compound	space group	case	method	remark	result
one Cl atom replacing one O atom in amorphous In-Ga oxide (In:Ga atomic ratio 3:1)	-	Fermi level at the CB minimum, reservoirs ½Cl$_2$ and ½O$_2$	HSE06	a learned potential made the glass; not checked against measurements; the sites that gave a value needn't be typical; some sites trap no further electrons; some of its traps are shallow in r2SCAN, and may ionise in a larger cell	σ of the defect formation energy E^f over all sampled sites for q = -1 0.87 eV
gaseous AlCl(OH2)⁺	-	doublet, cation of: aquachloroaluminium	ωB97X-D3(BJ)	-	q$_{Hirshfeld}$(Al) 0.70 e; q$_{Hirshfeld}$(Cl) -0.10 e; Hirshfeld charge on the aqua ligand 0.39 e; Al Hirshfeld spin population 0.84; Cl Hirshfeld spin population 0.10; Hirshfeld spin population on the aqua ligand 0.06
amorphous In-Ga-Zn oxide (In:Ga:Zn = 4:2:3)	-	O atom (bonded to 2 In and 2 Zn; 3.63 Å from the defect) at interstitial H (charge -1; as a hydroxyl; nearest metals Zn at 2.3 Å, Zn at 2.3 Å, Zn at 2.5 Å, In at 2.7 Å and In at 3.1 Å)	r²SCAN	such values missed their lab check; a learned potential made the glass; it may ionize in a larger cell; metals trap two of the electrons, and in HSE06 such forms are almost never as stable as charge +1	oxygen-17 quadrupolar coupling C_Q -2.66 MHz; η (EFG) 0.64
a free-standing (010) film of 6 cation layers cut from non-polar orthorhombic (Pbcn) Hf0.5Zr0.5O2	-	indexed on a 4.9 × 5.7 × 5.2 Å cell, Hf and Zr in alternate planes, with 1 H2O taken up on each face per 26 Å² cell	HSE06 on r2SCAN+rVV10 geometries	this method missed its lab check; it may have no barrier to the lower form; sensitive to the arrangement of H; only metastable; the k-mesh can miss a band edge	ionisation energy from the bulk band edge (face with the higher vacuum level) 8.66 eV; ionization energy (IE) from the bulk VBM to the lower of the two faces' vacuum levels 8.30 eV
InGaZnO$_4$ (amorphous)	-	O atom (bonded to 3 In and 1 Zn; 3.53 Å from the defect) at interstitial H (charge -1; as H on metal; nearest metals Zn at 1.7 Å, In at 1.9 Å, Zn at 2.7 Å, In at 2.9 Å and Ga at 3.3 Å)	r²SCAN	such values missed their lab check; a learned potential made the glass; usually not the lowest form at this charge; includes a lasting rearrangement of the glass	oxygen-17 quadrupolar coupling C_Q -1.90 MHz; η (EFG) 0.49
clean tungsten (110) surface	-	reaction Hf(NMe2)4 → C8H23HfN4* + H* (by C-H scission; Hf(NMe2)4 = tetrakis(dimethylamido)hafnium) at a full inhibitor layer of butyl(dimethylamino)dimethylsilane (bound by SiMe2(nBu)(NMe2) → SiC8H20N* + ½ H2; 2.0 per nm²), lateral cell area 1.48 nm², under 10 Pa of gas	transition-state theory on r2SCAN+rVV10	not checked against measurements; an unconfirmed saddle; assumes that the H is carried off; the inhibitors move aside, over an unknown barrier; with estimated vibrations	log10(net TOF / s⁻¹) at 150 °C, without competing reactions -12.3; log10(net TOF / s⁻¹) at 250 °C, without competing reactions -11.3; log10(net TOF / s⁻¹) at 350 °C, without competing reactions -10.5
amorphous In-Zn-O with In:Zn = 5:1	-	O atom (bonded to 2 In and 2 Zn; 3.95 Å from the defect) at interstitial H (charge +1; as a hydroxyl; nearest metals In at 2.6 Å, In at 2.7 Å, In at 2.7 Å, In at 2.8 Å and In at 3.0 Å)	HSE06 on r2SCAN geometries	such values missed their lab check; a learned potential made the glass; the sign means little, as η is near 1	oxygen-17 quadrupolar coupling C_Q -1.88 MHz
Nb on Mo's site beside a vacancy of Se in free-standing monolayer 2H-MoSe2	-	-	rev-vdW-DF2	such values missed their lab check	acceptor ionization energy (0/-1) 0.40 eV; trap depth E$_c$ − E$_t$ (0/-1) 1.09 eV; (0/-1) transition level referenced to vacuum -5.13 eV; trap level E$_t$ − E$_v$ (-1/-2) 2.23 eV; trap depth E$_c$ − E$_t$ (-1/-2) -0.73 eV; (-1/-2) transition level referenced to vacuum -3.31 eV
a Si dangling bond (backed by three O) near the interface of SiO2 on Si(111) (model 2)	-	1.2 Å into the amorphous SiO2 from interface 1	HSE06	one site in one model	total spin magnetisation in charge state -1 0.00 μB; shortest interatomic distance from the Si atom to a bonded neighbour, O, charge state -1 1.728 Å; IAO-based partial atomic charge on Si at total charge -1 0.82 e
diamond (C)	-	$\mathrm{In_{C}}$ defect, within the relaxation time approximation at 300 K, 1 × 10^20 defects per cm^3, each with charge +1 and 2 unpaired electrons, no scattering by free carriers	HSE06 (partly with r2SCAN force constants) + T-matrix and Boltzmann transport	the same calculation in r2SCAN missed its lab check on dopants that give free carriers; leaves out scattering by the defect's spin or reorientation; rough, as its spin state depends on the k-points	upper cutoff frequency for 50% of the cumulative phonon thermal conductivity 11 THz; phonon mean-free-path threshold below which 50% of heat conduction occurs 110 nm
zinc-blende GaAs	F-43m	K on Ga's site, charge -2, K relaxed off the site	r²SCAN	-	off-center displacement of K 0.87 Å
gas-phase dissociative ionization e⁻ + Zr(NH2)(NMe2)2 → Zr(NH2)(NMe2) + NMe2⁺ + 2 e⁻	-	-	B2GP-PLYP-D3(BJ)//ωB97X-D3(BJ)	not checked against measurements; a ground state's spin is unsure; the ion is taken intact, though it has a lower isomer	thermodynamic threshold (T = 0 K) 12.92 eV